DFT results

orthorhombic B3PN2 in Cmcm
functional: rev-vdW-DF2
remark: doubtful: the cell and its end members may not have kept one structure
energy of mixing from BN and BP in the P63/mmc structure: 257.6 meV/atom

B3P2N in Cmcm
functional: rev-vdW-DF2
remark: doubtful: the cell and its end members may not have kept one structure
energy of mixing from BN and BP in the P63/mmc structure: 131.8 meV/atom

hexagonal B6P5N in P-62m
functional: PET-OMat-S (machine-learned potential)
remark: doubtful: it includes the strain energy of another functional's geometry
energy of mixing from BN and BP in the P63/mmc structure: 155.8 meV/atom